Computed values

We ran DFT-HSE06 on CuSn2 (Fm-3m) and found that its ΔH$_{f}$ is 0.07 eV/atom.
When rock-salt GaN (-3% equibiaxial strain in (111), other strain components zero) is calculated with MS2, the strain-induced change in total energy is 39.62 meV/atom and the avg. in-plane stress (+ = tension) is -23.26 GPa.